compound	functional	aluminum-carbon distance in the activated complex (bond being broken) [angstrom]	transition-state imaginary-mode wavenumber with immobile slab atoms, sign dropped [cm^-1]	transition-state net Bader charge of the adsorbate [e]	zero-point vibrational energy correction to the forward reaction barrier [eV]
reaction Al(C2H5)(Cp)* → Al(Cp)* + C2H5* on Al/Cu-terminated θ-CuAl2(101)	rev-vdW-DF2	2.16	55	0.20	-0.02
Al(CH₃)Cl* dissociation into AlCl* and CH₃* on the Al/Ru-terminated RuAl(110) surface	rev-vdW-DF2	2.29	67	0.62	-0.01